| Crystal | Case | Theory | Remark | Result |
|---|---|---|---|---|
| α-cristobalite SiO2(101) with 4.9 single silanols per nm² | loss peak (mostly the symmetric C-H stretch of CH3 bonded to Si) in the infrared difference spectrum (after less before, reacting groups only, field normal to the surface, 20 cm-1 line width) of the step O-SiMe3* + SiH2Cl2 → O-SiH2Cl* + SiMe3Cl (earlier: SiMe3(NMe2) binds at O-H and loses NMe2 as HNMe2), 1.6 nm² cell | r2SCAN+rVV10 | not checked against measurements; the product may have lower forms | infrared intensity lost (per cell, as that of one line of the same height) 2.1 km/mol |
| OH-terminated amorphous HfO2 (6.7 OH nm⁻²) | band of the antisymmetric Hf-O stretch of OH bonded to two Hf (mixed with the bend of OH bonded to two Hf; the higher in wavenumber of 2 such; one mode per cell) at the reacting site before the step O-HfCl3* + H2O → O-HfCl2(OH)* + HCl (earlier: HfCl4 binds at O-H and loses Cl as HCl), computational cell 1.2 nm² in area | PBEsol | such values missed their lab check in r2SCAN+rVV10; one small patch, and a learned potential made the glass; less sure, as it couples to atoms that were held | harmonic wavenumber 611 cm-1 |